Computed values

In$_{3}$GaAl$_{4}$P$_{8}$ (Pm, no. 6), neutral P monovacancy (VP) (site 3 of 8), vs. pure elements, 32 atoms/cell by LDA (remark: doubtful: it includes the strain energy of another functional's geometry) -> formation energy 3.16 eV
Ti$_{3}$NbC$_{2}$N$_{2}$ (Cmmm, no. 65), neutral Ti monovacancy (VTi) (next to 2 C and 4 N), vs. pure elements, 32 atoms/cell by vdW-DF3-opt1 (remark: doubtful: it includes the strain energy of another functional's geometry) -> formation energy 4.45 eV
Sr$_{2}$Au$_{4}$ZnGe$_{3}$ (P$\bar{4}$m2, no. 115), neutral C interstitial defect ($\mathrm{C_{i}}$), vs. pure elements, 30 atoms/cell by r²SCAN+D3(BJ)-ATM (remark: doubtful: it includes the strain energy of another functional's geometry) -> formation energy 3.08 eV
Ir$_{2}$Cu$_{3}$Al$_{3}$ (P3m1, no. 156), neutral Cu monovacancy (VCu) (next to 4 Al, 3 Cu and 4 Ir), vs. pure elements, 32 atoms/cell by LDA (remark: doubtful: it includes the strain energy of another functional's geometry) -> formation energy 0.76 eV
Cs$_{2}$ZnSi (Cmcm, no. 63), neutral Cu interstitial defect ($\mathrm{Cu_{i}}$), vs. pure elements, 32 atoms/cell by LDA (remark: doubtful: it includes the strain energy of another functional's geometry) -> formation energy 1.22 eV
Cd$_{8}$S$_{4}$SeTe$_{3}$ (P1, no. 1), neutral S monovacancy (VS) (site 1 of 4), vs. pure elements, 32 atoms/cell by PBEsol -> formation energy 2.71 eV
YInGeS$_{4}$ (P2$_{1}$, no. 4), neutral Y-on-In antisite (YIn), vs. pure elements, 28 atoms/cell by r2SCAN (remark: doubtful: it includes the strain energy of another functional's geometry) -> formation energy -2.66 eV
ScPtGa (P$\bar{6}$m2, no. 187), neutral Ga monovacancy (VGa), vs. pure elements, 36 atoms/cell by r²SCAN+rVV10 (remark: doubtful: the cells may differ in a second way, such as a distortion that only some of them made, so their differences needn't come from the stated change) -> formation energy 2.02 eV
TaNb$_{14}$Sn (P4/mmm, no. 123), neutral Ta-on-Nb antisite (TaNb) (site 2 of 5), vs. pure elements, 32 atoms/cell by MACE-MPA-0 (machine-learned potential) -> formation energy 0.07 eV
filled skutterudite Co$_{4}$SnSb$_{12}$, neutral Co monovacancy (VCo), vs. pure elements, 34 atoms/cell by HSE06 (remark: doubtful: it includes the strain energy of another functional's geometry) -> formation energy 1.51 eV
LaYAgZn (P4mm, no. 99), neutral interstitial Ag ($\mathrm{Ag_{i}}$), vs. pure elements, 32 atoms/cell by r²SCAN+SOC (remark: doubtful: it includes the strain energy of another functional's geometry) -> formation energy 1.32 eV
CaRh$_{2}$GaGe (I4mm, no. 107), neutral Rh monovacancy (VRh), vs. pure elements, 25 atoms/cell by HSE06 (remark: doubtful: it includes the strain energy of another functional's geometry) -> formation energy 2.47 eV
Rb$_{2}$SrCaAs$_{2}$ (P$\bar{4}$m2, no. 115), neutral Rb-on-Sr antisite (RbSr), vs. pure elements, 24 atoms/cell by LDA (remark: doubtful: it includes the strain energy of another functional's geometry) -> formation energy 2.55 eV
Rb$_{2}$SiAs$_{2}$ (Ibam, no. 72), neutral interstitial Si ($\mathrm{Si_{i}}$), vs. pure elements, 30 atoms/cell by PBEsol -> formation energy 1.84 eV
Ta$_{4}$Nb (I4/m, no. 87), neutral Ta monovacancy (VTa), 25-atom host supercell, Nb-rich regime by TM (remark: doubtful: it includes the strain energy of another functional's geometry) -> formation energy 3.55 eV
Al4PAs3 (Pm), neutral As vacancy (site 3 of 3), 32-atom cell, from the pure elements by PBEsol+D3(BJ) (remark: doubtful: it includes the strain energy of another functional's geometry) -> formation energy 4.13 eV